crystal  space group  system  theory  remark  result
Pb2HfTiO6  I4/m  -  DFT (PBE)  doubtful  hole effective mass mh* harmonically averaged over directions 0.719 mₑ
CaZrO3  P3m1  (11-20) surface, 3.5 Å film  HSE06@PBE  -  ionization potential (IP) 6.7 eV
Ta3Nb3V2N8  P3m1  B substituting for N (site 7 of 8), 12.5% B  DFT (PBEsol)  -  a 2.885 angstrom; length of lattice vector c 23.05 angstrom; mean distance between the dopant and its 6 nearest neighbours 2.409 angstrom; ΔV/V (per-atom volumes) 2.444 %
MgSiTe3  R3m  2D sheet, thickness 1 layer  rev-vdW-DF2  doubtful  work function φ 4.8 eV
CdAl2Se4  C2  -  r2SCAN meta-GGA  -  electron band mass 0.21 mₑ
Ta3Ge4Si2  C2  (001) surface plane, t_film = 6.7 Å  SevenNet-l3i5 (machine-learned potential)  -  surface energy per unit area 1.6 J/m^2
GaBNP  R3m  (11-20) surface, 6.4 Å film  HSE06@PBE  -  calculated VBM–CBM gap 2.1 eV
BiSbSeTe2  R3m  2D sheet, N = 3 layers  PBE+D3(BJ)  -  cleaving energy 0.4 J/m^2
PdAg2ZnAl4  Amm2  (010) surface plane, t_film = 7.4 Å  DFT (PBEsol)  -  average nearest-neighbor distance 2.583 angstrom; film thickness measured between the outermost atomic centers 5.987 angstrom; shortest interatomic distance d_min 2.492 angstrom
Ta8C5  R-3m  -  MACE-MPA-0 (machine-learned potential)  -  bulk modulus 275 GPa
MgCdZn2Te4  Cm  (010) surface, 6.7 Å film  DFT (PBE)  -  surface energy per unit area 0.3 J/m^2
GaInO3  R32  -  r2SCAN meta-GGA  -  a 5.279 angstrom; length of lattice vector c 13.94 angstrom
ordered Sc0.8Al0.2N  C2/m  -  DFT (PBE)  -  arithmetic mean of the Voigt and Reuss shear moduli 149.1 GPa; VRH-averaged elastic modulus E 360.3 GPa; isotropic Poisson ratio (VRH) 0.208; longitudinal wave velocity of the polycrystalline aggregate 9.809 km s⁻¹; shear sound speed (polycrystalline) 5.953 km s⁻¹
rock-salt TiN  Fm-3m  (001) surface, 10.5 Å film  DFT (PBEsol)  -  average nearest-neighbor distance 2.060 angstrom; film thickness measured between the outermost atomic centers 8.542 angstrom; shortest interatomic distance d_min 1.993 angstrom
LiB2C4  Amm2  -  r2SCAN meta-GGA  -  DOS near EF (about ±0.4 eV) 0.194 states/eV per atom
BiSb3Te6  Cm  2D sheet, N = 2 layers  PBE+D3(BJ)  -  ionization potential (IP) 4.7 eV